Calculated properties

gaseous BCl2(hmds) (name: (bis(trimethylsilyl)amino)dichloroborane) was studied in B2GP-PLYP-D3(BJ)//ωB97X-D3(BJ) (remark: not checked against measurements; the ion is at best metastable), where its vertical electron detachment energy of the anion equals 1.48 eV.

gaseous WCp(CO) (name: carbonyl(cyclopentadienyl)tungsten) was studied in CCSD(T)//ωB97X-D3(BJ) (remark: not checked against measurements; a ground state's spin is unsure; spin-contaminated; the ion may have a lower form), where its vertical electron detachment energy of the anion equals 1.19 eV.

Within ωB97M-V//ωB97X-D3(BJ), gaseous MnCp(CO)(NCMe) (name: (acetonitrile)(carbonyl)(cyclopentadienyl)manganese) (remark: not checked against measurements; a ground state's spin is unsure; spin-contaminated) is found to have a VDE of the rearranged anion of 1.63 eV.

gaseous CoCp(NCMe) (name: (acetonitrile)(cyclopentadienyl)cobalt) was studied in B2GP-PLYP-D3(BJ)//ωB97X-D3(BJ) (remark: not checked against measurements; spin-contaminated), where its vertical electron detachment energy of the anion equals 1.53 eV.